DFT results

Formula & Symmetry & Functional & V/N [Å³ per atom] \\
\hline
SrCa2Ni & Cmcm & r2SCAN+rVV10 & 32 \\